Simulation summary

Formula; Symmetry; Functional; Shear modulus [GPa]; Modulus of elasticity in tension [GPa]
CuIn₂AsTe₂; I-4m2; r2SCAN+rVV10; 24; 62